Calculated properties

Compound	Space group	Case	Method	Remark	Magnetic moment per atom [μ_B/atom]
CoLiPO₄	I4̄	(100) surface plane, 9.5 Å slab	DFT (PBEsol)	-	0.43
FeMnGe₄	I422	-	DFT (PBE)	-	0.45
RhCo2	P-3m1	-	r2SCAN meta-GGA	-	1.36
Fe2Mn	P-3m1	(0001) surface, 17.9 Å film	DFT (PBE)	not the ground state; doubtful	0.43
Mn3Ge	Pm-3m	(111) surface, 10.4 Å film	DFT (PBE)	-	1.35
Ti₂Cl₃Br₃	Pm	-	PBE+D3(BJ)	-	0.04
NiFe₃Sb₃As₅	Pm	-	AM05	-	0.08
NiCo	P6̄m2	(112̄0) surface plane, 6.1 Å slab	DFT (PBEsol)	-	1.27
V₃TiO₈	Cm	-	HSE03	-	0.25
face-centered cubic Co	-	(111) surface plane, 12.2 Å slab	PW91	-	1.66
Al₂CoIr	P4/mmm	(110) surface plane, 6.2 Å slab	DFT (PBE)	-	0.11
WMoV₂O₈	P1	-	WC	-	0.31